{"formula": "Ba2Fe2O5", "sg": "No. 51", "xc": "r2SCAN", "magnetic moment per atom [μB per atom]": 0.00}
{"formula": "Li5Te2Br", "sg": "No. 156", "xc": "HSEsol", "E_f [eV atom⁻¹]": -1.27}
{"formula": "Sr2TiRuO6", "sg": "No. 87", "xc": "r2SCAN+U", "largest atom-resolved magnetic moment [Bohr magnetons]": 1.12, "saturation magnetization [T]": 0.19, "abs((N_↑ − N_↓)/(N_↑ + N_↓)) at E_F [%]": 100, "FM stabilisation energy against the most favourable competing order [meV per magnetic atom]": 58}
{"formula": "Ba3MoO6", "sg": "I4/m", "xc": "r2SCAN", "atomic volume [Å^3/atom]": 16.8}